near-interface arsenic vacancy in the Al2O3/Ga-terminated GaAs(001) stack, 4.7 Å into the GaAs from interface 1, the upper cation-terminated (001) face of GaAs against Al2O3, at a site bonded to 4 Ga by DFT-HSE06 (remark: one site in one model; this method missed its lab check) → A_iso(69Ga) of the atom with the highest spin population, q = 0 2050.0 MHz
S on N's site with added H near the interface of Al2O3 on GaN(0001), 4.1 Å into the GaN from interface 1, the Ga face, (0001), of GaN against Al2O3 by DFT-HSE06 (remark: one site in one model; this method missed its lab check) → A_iso(69Ga) of the atom with the highest spin population, q = +1 1845.2 MHz